When the (010) Ti3MoN2 surface (space group Imm2) (8.3 Å film) is calculated with PET-OMAD-S (machine-learned potential), the surface energy σ is 1.97 J/m2.
We ran DFT-PBE on the (100) HfZrCN surface (space group Pmn21) (8.1 Å film) and found that its surface energy σ is 2.69 J/m2.
We ran DFT-r2SCAN on the (010) In2GaAsSb2 surface (space group Imm2) (6.7 Å film) (remark: doubtful: it includes the strain energy of another functional's geometry) and found that its surface energy σ is 0.54 J/m2.
We ran PET-MAD-S 1.6 (machine-learned potential) on the (11-20) ordered Sc0.5In0.5N surface (space group P3m1) (7.1 Å film) and found that its surface energy σ is 1.60 J/m2.
When the (10-10) AlCu surface (space group R-3m) (5.6 Å film) is calculated with MACE-MPA-0 (machine-learned potential), the surface energy σ is 1.03 J/m2.
When the (100) Sc2AlN3 surface (space group Cmc21) (10.6 Å film) is calculated with DFT (LDA) (remark: doubtful: it includes the strain energy of another functional's geometry), the surface energy σ is 1.78 J/m2.
We ran DFT-PBEsol on the (100) surface of MgZnO2 (space group Pmn21) (6.5 Å film) and found that its surface energy σ is 1.24 J/m2.
When the (001) surface of Zn2Al3 (space group Immm) (21.2 Å film) is calculated with DFT-PBEsol, the surface energy σ is 1.07 J/m2.
We ran SevenNet-l3i5 (machine-learned potential) on the (001) surface of HfGeO4 (space group I41/a) (7.9 Å film) and found that its surface energy σ is 0.89 J/m2.
We ran BLYP on the (11-20) wurtzite CdTe surface (11.7 Å film) (remark: doubtful: it includes the strain energy of another functional's geometry) and found that its surface energy σ is 0.10 J/m2.
We ran DFT-PBE on the (010) Ru2CoNi3Al6 surface (space group Cmmm) (18.7 Å film) and found that its surface energy σ is 1.79 J/m2.
Experiment gives ZrO2 (monoclinic, P21/c) a mean surface energy of 3.4 J/m² (surface enthalpy, anhydrous surface, averaged over facets, calorimetry on nanoparticles). When the (100) rutile-type ZrO2 surface (9.7 Å film) is calculated with rigid-ion Morse (force field), the surface energy σ is 2.51 J/m2.
When the (100) surface of In5PAs4 (space group I-4) (9.6 Å film) is calculated with PET-OMat-S (machine-learned potential), the surface energy σ is 0.66 J/m2.
When the (110) RuNiGe2 surface (space group P4/mmm) (4.3 Å film) is calculated with DFT-r2SCAN (remark: doubtful: it includes the strain energy of another functional's geometry), the surface energy σ is 0.83 J/m2.
We ran PET-MAD-S 1.6 (machine-learned potential) on the (11-20) surface of ThAg2 (space group P6/mmm) (9.6 Å film) and found that its surface energy σ is 1.30 J/m2.
We ran DFT-PBEsol on the (10-10) HfTi2N3 surface (space group P-3m1) (7.9 Å film) and found that its surface energy σ is 2.93 J/m2.